Task: estimate the r²SCAN result for a (10-13)-oriented ε-NbN surface.
Answer: WF 3.29 eV
Experimentally, NbN (phase not stated) has a work function of 3.92 eV.

Q: What does r2SCAN's bands fitted to HSE06's (with spin-orbit coupling) give for CuZnAuSiTe4 [No. 82] (temperature: 300, bands: hse06, carriers: electrons, doping: 19)?
A: The energy gap E_g of the band structure used, at the HSE06+SOC level is 0.83 eV.

Q: What does r2SCAN+U give for Ba4SrFeRu2O12 [No. 42]?
A: The mass density is 6.20 g/cm^3 and the energy relative to competing phases is 53 meV per atom.

Task: estimate the r²SCAN result for CsBa3Ca12Nb16O48 [No. 202].
Answer: mass density 5.37 g/cm^3, energy relative to competing phases 67 meV per atom, cohesive energy per atom 6.42 eV atom⁻¹ and Fermi-level density of states 0.29 per eV per atom

Task: estimate the r²SCAN result for BaRu2H6 [No. 227].
Answer: shear modulus G 52 GPa

Task: estimate the HSE result for BaZnBe2(BO3)2F2 [P-3].
Answer: calculated E_g (direct) 7.44 eV, calculated E_g (with SOC) 7.15 eV, mass density 4.39 g/cm^3 and energy relative to competing phases 5 meV per atom

Task: estimate the Boltzmann equation in PET-MAD, on a structure that the potential relaxed and DFT didn't result for CaPtRh2O6 [No. 12] (temperature: 300).
Answer: coherence (tunnelling) conductivity normalised to total κ_L at 300 K (BTE, MLIP force constants) 1.00 %, fraction of the scattering of heat-carrying phonons arising from four-phonon (4ph) processes at 300 K in a Boltzmann transport calculation with a machine learning interatomic potential (MLIP) 5.0 %, phonon mean free path at 50% cumulative lattice thermal conductivity at 300 K (BTE, machine-learning potential) 61.3 nm, lattice contribution to the a-axis thermal conductivity at 300 K (MLFF + BTE) 34.30 W m⁻¹ K⁻¹, MLIP-BTE κ_l ∥ b at 300 K 25.44 W m⁻¹ K⁻¹ and lattice thermal conductivity κ_L in the c direction at 300 K from the phonon BTE with a machine learning interatomic potential 7.21 W m⁻¹ K⁻¹

Q: What does r²SCAN give for Bi8TiF6 [No. 90]?
A: The magnetic moment per atom is 0.00 Bohr magnetons per atom.

Q: What does r2SCAN+rVV10 give for the (100) surface of Ta2WSb [P42/mmc]?
A: The E_surf is 2.57 J/m^2.

Task: estimate the r²SCAN result for Dy2GeSe [No. 15].
Answer: E_form -1.64 eV atom⁻¹

Task: estimate the GGA-PBEsol result for Ti3NbN4 [I4/mmm].
Answer: logarithmic average phonon frequency ω_log 28.7 meV, London penetration depth λ_L in the clean limit 34 nm, intrinsic coherence length ξ_0 28 nm, superconducting gap anisotropy on the Fermi surface 38 % and λ × mean-squared phonon energy 1292 meV²

Task: estimate the r2SCAN+U result for BaNi2F6 [No. 162] (remark: the magnetic order is undecided).
Answer: magnetic moment per atom 0.44 Bohr magnetons per atom